r²SCAN+rVV10 run on TiCl4 adsorbed on InP(100)-(2×2), ending in P dimers with one H each, coverage 0.72 per nm², intact finished: shortest bond from adsorbate Ti to surface P = 2.52 Å, largest change in Ti-Cl bond length on adsorption = 0.186 Å